DFT results

B2GP-PLYP-D3(BJ)//ωB97X-D3(BJ) predicts that the gas-phase electron-impact dissociative ionization e + MoCl2(CO) → MoCl2⁺ + CO + 2e (remark: not checked against measurements; a ground state's spin is unsure) has a thermochemical threshold at 0 K of 9.64 eV.
r2SCAN+rVV10 gives a single Ru adatom at a type-A step edge (square microfacet) of Ru(0001) with every third edge atom replaced by In (remark: this method missed its lab check on barriers; the adatom is metastable, as it's lower once it enters or rearranges the surface; the slab's magnetism may be an artefact; the added element's arrangement is assumed) an E_a for hopping on the upper terrace of 0.623 eV, a step-edge diffusion barrier (hopping along the step's foot) of 1.312 eV, a hopping barrier for interlayer transport down the step, measured from the upper-edge site of 0.816 eV and an excess energy of the hop-down transition state over the terrace-hop transition state of 0.478 eV.
ωB97X-D3(BJ) gives gaseous Zr(MeCp)2⁻ (quartet, anion of: bis(methylcyclopentadienyl)zirconium) a shortest Zr–C bond length (central atom to ligand) of 2.452 Å, a longest center-to-ligand Zr–C distance of 2.512 Å and a MeCp-Zr-MeCp angle of 147 degrees.
PBEsol + Landauer transport predicts that Ti at the Σ3 (112)[1-10] symmetric tilt grain boundary in fcc Cu (substituting for Cu, 6.39 solute atoms per nm²) (remark: the same calculation in r2SCAN missed its lab check on pure metals' clean boundaries; the solute changed the boundary's structure; may not be converged) has an excess specific resistance relative to the clean boundary of 0.446 fΩ m², a resistance-area product of 0.550 fΩ m², a 1 − T̄ (T̄ = mean electron transmission probability) of 38.3 % and a Landauer G/A of 0.6965 ×10¹⁵ S/m².
ωB97M-V/SMD//B3LYP-D4 gives Si-O bond breaking by acid hydrolysis (H3O⁺, aqueous) in the Si(CH3)(OH)2-OSi(OH)3 cluster model of a low-dielectric-constant organosilicate (associative pathway, 3 additional explicit waters, etchant concentration 1 mol/L) (remark: this method missed its lab check; probably too high, as the hydronium must stay beside the bond) a Δ‡G at 25 °C (greatest increase from the reactants or any preceding local minimum) of 97.2 kJ mol⁻¹, a log10 k (Eyring, per bond, k in s⁻¹, 25 °C, 1 M etchant) of -4.2 and a log_10 of the second-order transition-state theory rate constant per bond in M⁻¹ s⁻¹ (25 °C, dilute limit) of -4.2.
ωB97M-V/SMD//B3LYP-D4 gives water attack facilitated by H2SO4(aq) on the SiN_x model cluster Si(NHSiH3)2F-NHSiH3 with rupture of the Si–N bond (microsolvated by 3 additional H2O, c(preassociated etchant) = 1 mol/L, associative path) (remark: this method missed its lab check) a TS6 Gibbs energy vs. free reactants (Si-N bond rupture, 25 °C) of 14.7 kJ mol⁻¹ and a Gibbs free energy of the product complex relative to the separated reactants at 25 °C of -42.1 kJ mol⁻¹.
PBE0-D3(BJ)/SMD//B3LYP-D4 gives TaO(OH)2–OTaO(OH)2 + H3O⁺(aq) (Ta–O acid hydrolysis, Ta2O5 cluster model) (reactants plus 6 explicit H2O, etchant conc. 1 M, hydrolysis route) (remark: this method missed its lab check; the change with temperature is unreliable; the metal has fewer neighbors than in many solids, so may react far more easily than its film; the metal may hold too few waters; ωB97M-V's barriers on metals are below measured ones; forms with a further bridge, which can be much lower, were left out) a log10 k (Eyring, per bond, k in s⁻¹, 80 °C, 1 M etchant) of 0.0 and a log10 k (Eyring, per bond, k in s⁻¹, 160 °C, 1 M etchant) of 2.2.
CCSD(T)//ωB97X-D3(BJ) predicts that the O-loss channel forming CoCl⁻ in DEA to gaseous CoOCl (remark: not checked against measurements; some of this molecule's thresholds have a large triples correction) has a thermochemical threshold at 0 K of 2.99 eV.
RPA@PBEsol//r2SCAN+rVV10 predicts that SiCl4 adsorbed on α-cristobalite SiO2(101) with 4.9 Si-CH3 per nm² (coverage 0.61 per nm², intact) (remark: not checked against measurements) has a binding energy to the surface (negative if bound) of -0.19 eV.
harmonic transition-state theory on rev-vdW-DF2 gives the elementary step SiF2N(CH3)2* + * → N(CH3)2* + SiF2* on Si-terminated CoSi2(111) (remark: this method missed its lab check on barriers) a log10 of the forward rate constant in s⁻¹ at 200 °C of 3.8, a log10 of the forward rate constant in s⁻¹ at 300 °C of 5.5, a log10 of the forward rate constant in s⁻¹ at 400 °C of 6.7 and a log₁₀(k_−1/s⁻¹), reverse step, per site with θ = 1 for each reacting adsorbate, T = 300 °C of 10.1.
r²SCAN gives LiTaO3 [R3c] (LiNbO3-type structure, in tension along [10-11], other stresses relaxed) (remark: not checked against measurements; the functionals may not fail in the same way; in r2SCAN an instability sets in before the peak) a nominal tensile strain at the stress maximum of 18.9 %.
transition-state theory on optB88-vdW//r2SCAN+rVV10 predicts that the reaction Ru(EtCp)* + H2 → RuH(EtCp)* + H* (with that H on an atom that held the fragment) on amorphous Si3N4 with 4.3 NH2 and 4.3 NH per nm², carrying the product of N-H* + Ru(EtCp)(dmpd) → N-Ru(EtCp)* + Hdmpd (1.16 nm² slab cell, gas phase at 10 Pa) (remark: not checked against measurements; a higher saddle may lie on the way; an unconfirmed saddle; from a constrained structure, not a true saddle; its edge-sharing tetrahedra may be unusually reactive; one patch of a glass that a learned potential made; the precursor's own reaction is doubtful; the reference surface relaxed to a lower form; the slab has a lower form) has a log10(k_rev/s⁻¹) at 250 °C of 5.3.
ωB97M-V//ωB97X-D3(BJ) predicts that the gas-phase dissociative ionization e⁻ + Ge(CH2tBu)Cl3 → GeCl3⁺ + CH2tBu + 2 e⁻ (remark: not checked against measurements) has a thermochemical threshold at 0 K of 11.77 eV.
r2SCAN+rVV10//PBE0-D3(BJ) predicts that the gas-phase reaction Al(CH2CHCH2)I2 → AlI + CH2CHCH2I (remark: the same calculation in ωB97M-V missed its lab check on main-group barriers; the saddle lies below the separated products; a bond opens before this saddle, over an unknown barrier) has a single-step activation enthalpy at 298 K of 229.3 kJ mol⁻¹.
r²SCAN predicts that an O atom (bonded to 2 In and 1 Ga; 2.34 Å from the defect) at interstitial H (charge +1; as a hydroxyl; nearest metals In at 2.5 Å, In at 2.6 Å, In at 2.7 Å, Zn at 2.9 Å and Ga at 3.2 Å) in underdense amorphous InGaZnO4 of density 4.75 g/cm³ (remark: not checked against measurements; a learned potential made the glass; without the cell's charged background, about 0.2 eV higher per unit of positive charge; with the core hole its sign may differ) has an initial-state contribution to the O 1s binding energy shift from the average over O atoms in the defect-free film of 0.14 eV and a defect-induced initial-state shift in the O 1s binding energy of the same atom of 0.20 eV.
ωB97X-V predicts that the vapor-phase oxidative addition (OA) step Ru(C6H6) + HI → RuH(C6H6)I has an atomic charge of Ru in the first reactant from Hirshfeld population analysis of 0.20 e.
HSE06 + one-dimensional multiphonon theory predicts that the V_C defect in 4H-SiC (C k-site, spin moment 1 μB at q = +1, 0 μB at q = 0, not the ground-state structure at q = 0 but a metastable one) (remark: from an extrapolated curve; other routes probably dominate; such values missed their lab check badly, and real capture can be far faster) has a direct non-radiative multiphonon capture cross-section for electrons at room temperature, defect initially in charge state +1 of 6.9e-18 cm², a direct non-radiative multiphonon capture cross-section for electrons at 150 K, defect initially in charge state +1 of 6.5e-18 cm², a direct non-radiative multiphonon capture cross-section for electrons at 450 K, defect initially in charge state +1 of 1.1e-17 cm², a direct multiphonon rate coefficient for electron capture at room temperature into the defect with initial charge q = +1 of 1.4e-10 cm³/s and an apparent activation energy for thermally activated electron capture, from σ_n(T) near 300 K, capture at charge +1 of 0.02 eV.
HSE06 gives Sn on Ge's site next to interstitial H in diamond-cubic Ge [Fd-3m] (net spin 0 μB at charge +1 and 1 μB at charge 0, in a metastable form at charge 0) (remark: one charge is never the lowest (negative U); the pair isn't bound at some charges; depends on the cell's size) a total mass-weighted distortion ΔQ (+1/0) of 0.89 amu^½ Å and a largest atomic displacement between the +1 and 0 charge states of 0.13 Å.
r2SCAN+rVV10//rev-vdW-DF2 predicts that the Rh(C2H5)(CO)2* + H* → Rh(CO)2* + C2H6* step on the (110) surface of RhAl with mixed Al/Rh termination (remark: this method puts whole depositions too far uphill) has a reaction energy for separately adsorbed reactants and products of -0.50 eV.
RPBE at r2SCAN's lattice gives the (N_i–N_i) defect complex in monoclinic HfO2 [P2_1/c] (C1-symmetric defect at the 3-fold O site, q = +2) a d(N–N) at the defect of 1.228 Å.
ωB97M-V/SMD//B3LYP-D4 gives the second transition state in the aqueous cleavage of the Si-C bond of SiF3-CH3 (a cluster model of a low-k organosilicate) by acid hydrolysis with H3O⁺ (2 further explicit waters, etchant at 1 mol/L, associative path; at this point: Si-O forms, Si-C breaks and 2 H transfers) a WBI(Si–C_leaving) of 0.48, a partial charge on the central Si from IAO population analysis of 2.00 e and a leaving C atom charge (IAO) of -0.90 e.
r²SCAN gives tetragonal KCu4Se3 [P4/mmm] a lattice parameter a of 3.970 Å and a lattice parameter c of 9.850 Å. As measured, it has a = 4.019, c = 9.72 Å.
transition-state theory on optB88-vdW//r2SCAN+rVV10 (no better than guessing on published processes) gives the initial uptake of bis(2,4-dimethylpentadienyl)ruthenium with no inhibitor on bare Ru(0001) versus amorphous HfO2 with 6.7 OH per nm² (precursor at 10 Pa) (remark: r2SCAN+rVV10 missed its lab check on sticking probabilities; first steps on ideal surfaces, not a film's selectivity; one patch of a glass that a learned potential made; the limits are for a further step that takes 1 s or no time; this approach missed its lab check on selectivity; uptake on HfO2 is rough; uptake on Ru(0001) may be too high) a lower bound on log10 of the ratio of uptake rates, Ru(0001) to HfO2, at 150 °C of 0.0, a lower bound on log10 of the ratio of uptake rates, Ru(0001) to HfO2, at 250 °C of 0.0, an upper limit of log10 of the uptake rate on Ru(0001) over that on HfO2 at 150 °C of 3.8 and an upper limit of log10 of the uptake rate on Ru(0001) over that on HfO2 at 250 °C of 4.1.
harmonic transition-state theory on optB88-vdW//rev-vdW-DF2 predicts that the reaction Al(CH3)3Cl* → Al(CH3)3* + Cl* on Rh(211) (remark: the same calculation in rev-vdW-DF2 missed its lab check on barriers; a pose with a barely broken bond is lower; the saddle is mainly another motion than the bond's breaking; further bonds break past the saddle) has a log10 of the forward rate constant in s⁻¹ at 200 °C of 11.1, a log10 of the forward rate constant in s⁻¹ at 300 °C of 11.4 and a log10 of the forward rate constant in s⁻¹ at 400 °C of 11.6.
PBEsol gives Cl substituting for Al at the Σ7 (321)[-111] symmetric tilt grain boundary in CsCl-type RuAl (one solute atom per 1.00 nm²) (remark: not checked against measurements) a Rice-Wang change in cleavage work per impurity atom (negative when embrittling), impurity left in place on cleavage of -2.87 eV.
LDA predicts that (Ca, Ta)-codoped w-GaN with Ca on 4.17% and Ta on 2.08% of cation sites (zero external stress, single Ga45Ca2TaN48 SQS cell, lowest-lying free (unconstrained) switching path found, 48-f.u. cell) (remark: not checked against measurements) has an activation barrier for ferroelectric switching of 113.0 meV per formula unit.
RPBE ΔSCF on r2SCAN+rVV10 geometries predicts that an O atom (in Cl3MoO; bonded to Mo, and to Si of the surface) of reacted MoOCl4 (split into Cl3MoO (on Ni and Si) and Cl (on Si)) on clean NiSi(010) surface (indexed in Pnma with b as the shortest axis) (0.89 nm⁻² coverage) (remark: not checked against measurements; the thin slab distorts; the surface is metastable, as it has a lower form; other products may be lower) has a ΔBE(O 1s) vs. O bonded to Mo in MoOCl4(g) (adsorbate-free surface work function Φ added) of -3.99 eV.
B2GP-PLYP-D3(BJ)//ωB97X-D3(BJ) predicts that the gas-phase dissociative electron attachment e⁻ + FeCl2(CO)3 → FeCl(CO)3⁻ + Cl (remark: not checked against measurements; a ground state's spin is unsure; spin-contaminated) has a thermochemical threshold at 0 K of 0.14 eV.
r2SCAN ΔSCF predicts that the (B_Si–Sn_Si) defect complex in diamond cubic Si (charge -1, atom: Si with 3 Si at 2.34 to 2.35 Å and 1 Sn at 2.56 Å, 2.6 Å from the defect) (remark: such values missed their lab check; one k-point can split like atoms by about 0.3 eV; the frozen core may make Si's shifts 10 to 20% too large) has a ΔE_B(Si 2p) relative to the perfect crystal of -0.49 eV, an initial-state Si 2p binding-energy shift with respect to the pristine crystal of -0.43 eV and a final-state contribution to the Si 2p core-level shift relative to the perfect crystal of -0.06 eV.
r²SCAN gives Ru replacing Ti at the (011) twin boundary in C54-phase TiSi2 (substituting on the most open Ti site, one solute atom per 1.13 nm², with a the shortest axis and c the longest) (remark: not checked against measurements) an energy of the segregated solute minus that of the solute on a substitutional site in bulk TiSi2 of 0.16 eV.
LAK on r2SCAN geometries gives an O atom (neighbours Ga at 1.85 Å (which has 4 O), Ga at 1.92 Å (4 O), Ga at 1.95 Å (4 O); 3.16 Å from the defect) at an O vacancy (charge +1; the missing O was bonded to 1 In and 2 Ga; nearest metals Ga at 1.9 Å, In at 2.2 Å, Ga at 2.4 Å, Ga at 3.4 Å and Ga at 3.7 Å) in amorphous In-Ga oxide (In:Ga = 1:5) (remark: not checked against measurements; a learned potential made the glass; this form is never the stable one in HSE06) an oxygen-17 isotropic hyperfine coupling (HFC) of -48.5 MHz, a smallest-magnitude principal component of the oxygen-17 hyperfine interaction of -41.8 MHz, an intermediate-magnitude principal component of the oxygen-17 hyperfine interaction of -42.0 MHz and a ¹⁷O hyperfine tensor eigenvalue of greatest magnitude of -61.8 MHz.
ωB97M-V/SMD//B3LYP-D4 with no outer waters gives the aqueous conversion of [Ni(CH2N5)(OH)(H2O)4] (octahedral, triplet, ligand bound by 1 ring N) to [Ni(CH2N5)(OH)(H2O)3] (trigonal bipyramidal, triplet, ligand bound by 1 ring N) (balanced by liquid water; ligand, in any protonation state: 5-aminotetrazolate) (remark: not checked against measurements) a change in standard Gibbs free energy at 25 °C of 11.9 kJ mol⁻¹.